Within r²SCAN+rVV10, interstitial Cl in rhombohedral Bi2Se3 (R-3m) is found to have a net atomic charge of Cl from Bader analysis, defect charge state +1 of -0.58 e.